First-principles data

Formula	Symmetry	Case	Functional	Remark	Result
monoclinic ordered Zn$_{0.2}$Cd$_{0.8}$Se$_{0.4}$S$_{0.6}$	C2, no. 5	-	Stillinger-Weber (force field)	-	speed of sound (shear waves, polycrystal) 2.688 km/s; Debye temperature derived from elastic moduli 304.3 K
tetragonal Sc$_3$AuGa$_2$	P4/mmm, no. 123	(110) face, d$_{slab}$ = 4.8 Å	HSE06 hybrid DFT	doubtful: it includes the strain energy of another functional's geometry	surface formation energy 1.2 J/m²
cubic YPd$_2$Sn	Fm$\bar{3}$m, no. 225	(110) face, d$_{slab}$ = 7.1 Å	mBEEF	doubtful: it includes the strain energy of another functional's geometry	surface formation energy 1.0 J/m²
hexagonal Ti$_5$P$_3$	P6$_3$/mcm, no. 193	point defect P$_\text{i}$ (q = 0), calculated in a cell of 32 atoms	r2SCAN meta-GGA	-	maximum host-atom displacement 0.087 Å
YSi$_2$	-	(10$\bar{1}$1) thin film, thickness: approx. 8 Å	N12	doubtful	electronic density of states near the Fermi level (within about 0.2 eV) 0.352 states/eV per atom
rhombohedral RhCo$_2$NiAl$_4$	R$\bar{3}$m, no. 166	point defect Pb$_\text{Al}$ (8-fold site), 3.57% Pb-doped	r2SCAN meta-GGA	-	unit cell dimension a 4.113 Å; lattice parameter c 20.18 Å; mean dopant-site bond length (CN = 8) 2.612 Å; relative change in mean atomic volume 1.773 %
monoclinic Hf$_3$TaSe$_4$Te$_4$	Cm, no. 8	-	MACE-MPA-0 (machine-learned potential)	doubtful: it includes the strain energy of another functional's geometry	heat of formation -1.0 eV per atom
tetragonal Cr$_2$InTe$_4$	I4$_1$/amd, no. 141	point defect Ni$_\text{Cr}$, on 1 of 8 sublattice sites	MACE-MPA-0 (machine-learned potential)	-	substitution energy E$_{sub}$ 0.3 eV